An O atom (bonded to 1 In, 1 Ga and 1 Zn at 1.82 to 2.05 Å) in amorphous In-Ga-Zn-O (In:Ga:Zn = 1:1:2) (defect-free, quenched sample 6) was studied in HSE06 on r2SCAN geometries (remark: such values missed their lab check; a learned potential made the glass; the sign means little, as η is near 1), where its quadrupole coupling C_Q of ¹⁷O equals 5.08 MHz. Within LAK on r2SCAN geometries, an O atom (bonded to 2 In and 1 Ga; 3.52 Å from the defect) at an O vacancy (charge +2; the missing O was bonded to 2 In and 1 Zn; nearest metals In at 1.9 Å, In at 2.3 Å, Zn at 2.4 Å, Ga at 3.4 Å and Ga at 3.5 Å) in amorphous InGaZnO₄ (a-InGaZnO₄) (remark: such values missed their lab check; a learned potential made the glass; includes a lasting rearrangement of the glass) is found to have a quadrupole coupling C_Q of ¹⁷O of 3.95 MHz. Within r2SCAN with semicore states, an O atom (bonded to 3 Ga at 1.87 to 1.89 Å) in amorphous In-Ga-Zn-O (In:Ga:Zn = 3:1:2) (defect-free, quenched sample 7) (remark: such values missed their lab check; a learned potential made the glass) is found to have a quadrupole coupling C_Q of ¹⁷O of 5.33 MHz. An O atom (bonded to 3 In and 1 Ga at 1.99 to 2.24 Å) in amorphous In-Ga-Zn-O (In:Ga:Zn = 4:1:1) (defect-free, quenched sample 4) was studied in LAK on r2SCAN geometries (remark: such values missed their lab check; a learned potential made the glass), where its quadrupole coupling C_Q of ¹⁷O equals 2.85 MHz. Within r2SCAN meta-GGA, an O atom (bonded to 2 In and 1 Zn; 2.87 Å from the defect) at an O vacancy (charge 0; the missing O was bonded to 3 In; nearest metals In at 2.0 Å, In at 2.1 Å, In at 2.3 Å, In at 2.9 Å and Zn at 3.2 Å) in amorphous In-Ga-Zn oxide (In:Ga:Zn = 10:1:1) (remark: such values missed their lab check; a learned potential made the glass; it may ionize in a larger cell) is found to have a quadrupole coupling C_Q of ¹⁷O of 4.69 MHz and a field-gradient asymmetry η of 0.41. An O atom (bonded to 4 In; 2.32 Å from the defect) at an O vacancy holding two H (charge +2; as one H on metal and a hydroxyl; the missing O was bonded to 3 In and 1 Zn; nearest metals Zn at 1.8 Å, In at 2.1 Å, In at 2.4 Å, In at 2.4 Å and Ga at 3.8 Å) in amorphous In-Ga-Zn-O (In:Ga:Zn = 2:1:1) was studied in HSE06 on r2SCAN geometries (remark: such values missed their lab check; a learned potential made the glass), where its quadrupole coupling C_Q of ¹⁷O equals 3.95 MHz. Within HSE06 on r2SCAN geometries, an O atom (bonded to 1 In, 1 Ga and 2 Zn; 3.40 Å from the defect) at an O vacancy holding one H (charge +1; as H on metal; the missing O was bonded to 2 In and 1 Zn; nearest metals In at 1.8 Å, Zn at 1.9 Å, In at 2.1 Å, In at 3.3 Å and Zn at 3.4 Å) in amorphous In-Ga-Zn-O (In:Ga:Zn = 3:1:1) (remark: such values missed their lab check; a learned potential made the glass; includes a lasting rearrangement of the glass) is found to have a quadrupole coupling C_Q of ¹⁷O of 1.02 MHz. Within LAK on r2SCAN geometries, an O atom (bonded to 3 In and 1 Ga at 1.84 to 2.55 Å) in amorphous indium gallium oxide with an atomic In:Ga ratio of 1:5 (defect-free, quenched sample 2) (remark: such values missed their lab check; a learned potential made the glass) is found to have a quadrupole coupling C_Q of ¹⁷O of 2.27 MHz. Within HSE06 on r2SCAN geometries, an O atom (bonded to 3 Ga; 3.24 Å from the defect) at interstitial H (charge -1; as a hydroxyl; nearest metals Zn at 2.4 Å, Ga at 2.5 Å, In at 2.5 Å, In at 3.0 Å and Ga at 3.2 Å) in amorphous In-Ga-Zn-O (In:Ga:Zn = 2:2:1) (remark: such values missed their lab check; a learned potential made the glass; it may ionize in a larger cell; metals trap two of the electrons, and in HSE06 such forms are almost never as stable as charge +1) is found to have a quadrupole coupling C_Q of ¹⁷O of 5.97 MHz.